Within r2SCAN meta-GGA, Ni9 Zn2 Zr1 (R-3m, #166) is found to have a mean Bader charge (Zr) of 1.77 e, a mean Bader charge (Ni) of -0.29 e and a mean Bader charge (Zn) of 0.40 e.